With hybrid DFT (HSE06), we obtain for tetragonal As2 O4 Zn1 (space group P4_2/mbc, tetragonal) a theoretical band-gap energy of 4.18 eV.
With DFT (r2SCAN), we obtain for Hg2CdZnS4 (space group I-42m) a magnetic moment per atom of 0.00 μB/atom.